First-principles data

At the DFT-HSE06 level, the (11-20) surface of LaCuS2 in P3m1 (10.1 Å film) shows an ionization energy of 4.78 eV. According to DFT-HSE06, the (110) surface of GeTe2 in I-42d (10.3 Å film) has an ionization energy of 5.45 eV. According to DFT-HSE06, the (001) surface of CsI4 in P21/c (10.2 Å film) has an ionization energy of 6.18 eV. At the PBEsol+U level, the (10-11) surface of MgZn2N2 in P-3m1 (12.8 Å film) shows an ionization energy of 4.08 eV. At the r²SCAN+D3(BJ)+SOC level, a two-dimensional (2D) nanosheet of Sn<sub>4</sub>PtS<sub>9</sub>Se in Cm (layer number N = 1) (remark: doubtful) shows an ionization energy of 6.77 eV. According to DFT-r2SCAN, the (11-20) face of Ga<sub>3</sub>B<sub>2</sub>NP<sub>4</sub> in R3m (5.2 Å thick) has an ionization energy of 5.41 eV. At the DFT-r2SCAN level, the (110) face of Cs<sub>2</sub>SrSn<sub>2</sub>S<sub>4</sub> in C2/m (7.9 Å thick) shows an ionization energy of 4.23 eV. According to r²SCAN+rVV10, the (100) surface of CdSnWO6 in P42nm (7.3 Å film) has an ionization energy of 7.69 eV. According to DFT-PBEsol, neutral V<sub>At</sub> in a sheet of LaOAt (24 atoms/cell) (remark: doubtful) has an ionization energy of 3.27 eV. At the DFT-PBEsol level, the (100) surface of AgGaS2 in Pmn21 (5.8 Å film) shows an ionization energy of 5.90 eV. At the DFT-r2SCAN level, the (010) face of Ga<sub>4</sub>AlP<sub>4</sub>Sb in Cm (3.9 Å thick) shows an ionization energy of 5.68 eV. At the vdW-DF level, the (110) face of Rb<sub>2</sub>AgRhCl<sub>6</sub> in Fm-3m (14.0 Å thick) shows an ionization energy of 5.80 eV. According to r²SCAN+rVV10, the (001) face of PbO<sub>2</sub> in C2/m (8.4 Å thick) has an ionization energy of 7.67 eV. At the DFT-HSE06 level, the (11-20) face of LaZrSbO<sub>6</sub> in P312 (8.1 Å thick) shows an ionization energy of 7.66 eV. At the DFT-HSE06 level, the (100) face of MgGa<sub>2</sub>GeN<sub>4</sub> in I-42m (9.2 Å thick) shows an ionization energy of 6.60 eV. According to DFT-r2SCAN, the (10-10) face of epsilon-In<sub>2</sub>S<sub>3</sub> (3.8 Å thick) has an ionization energy of 6.61 eV. According to DFT-r2SCAN, the (010) face of Cs<sub>2</sub>BeO<sub>2</sub> in C2/m (5.9 Å thick) has an ionization energy of 2.85 eV. According to DFT-r2SCAN, the (100) face of Na<sub>2</sub>AgPO<sub>4</sub> in I-42m (4.8 Å thick) has an ionization energy of 5.41 eV. At the DFT (LDA) level, the (100) face of Al<sub>3</sub>PAs<sub>2</sub> in C2 (17.8 Å thick) shows an ionization energy of 5.58 eV. At the DFT-r2SCAN level, the (100) surface of Cd2Zn3Se5 in I-4m2 (4.1 Å film) shows an ionization energy of 5.83 eV. According to DFT-PBEsol, neutral V<sub>Se</sub> (site 1 of 2) in a sheet of Mo<sub>2</sub>SSe<sub>2</sub>Te (36 atoms/cell) (remark: doubtful) has an ionization energy of 4.77 eV. At the DFT-r2SCAN level, the (11-20) face of TlO<sub>3</sub>Cl in R3m (8.9 Å thick) shows an ionization energy of 7.03 eV. According to HSEsol, the (11-20) face of RaSb<sub>2</sub>O<sub>6</sub> in P-31m (8.0 Å thick) has an ionization energy of 8.02 eV. At the DFT-PBEsol level, the (010) surface of PbCdSnTe3 in Imm2 (9.4 Å film) shows an ionization energy of 4.29 eV.